Calculated properties

Formula & Space group & Case & Method & Remark & N(E) within ~0.4 eV of E$_F$ [states/eV per atom] & Spin polarization ratio near the Fermi energy [%] & Total magnetic moment per cell [Bohr magnetons] & max. atomic spin moment m$_s$ [Bohr magnetons] \\
\hline
Heusler FeCo2Ge & Fm-3m & Ti substituting for Co, 1 in 16 & DFT-PBEsol & doubtful & 1.046 & -59.43 & 39.9 & 2.840 \\